Simulation summary

otherwise H-covered Si(110), band of the torsion of SiH bonded to Ge (mixed with the bend of H bonded to two Si; one mode per cell) at the reacting site after the step SiH2Cl* → SiH* + HCl(g) (at two bonded surface atoms (Ge-SiH2Cl and Ge-H)), 1.3 nm² cell by r2SCAN+rVV10 (remark: the product may have lower forms) => harmonic frequency ω 526 cm^-1, harmonic frequency with H replaced by D 382 cm^-1